compound  symmetry  case  method  remark  most negative thermodynamically stable charge state [e]
cubic Y2O3  Ia-3  Hf on Y's site next to N on O's site  HSE06 hybrid DFT  shallow levels aren't counted  -1
hexagonal lanthanum(III) oxide  P3̄m1  Ge(La)-Ge(La) associate  HSE06 hybrid DFT  some electrons of Ge_La–Ge_La(-4) may be the host's own; Ge_La–Ge_La(-4) may not be converged; the host may rearrange around Ge_La–Ge_La(-4); shallow levels aren't counted  -4
monoclinic hafnium dioxide  P2₁/c  In(Hf)-Mg(Hf) associate  HSE06 hybrid DFT  shallow levels aren't counted  -3
cubic carbon  Fd3̄m  Mg(C)-v(C) associate  HSE06 hybrid DFT  Mg_C–v_C(-4) may not be converged; shallow levels aren't counted  -4